Calculated properties

InGaF₆ [R3̄, no. 148]
functional: GAM
electron band mass: 0.51 m_0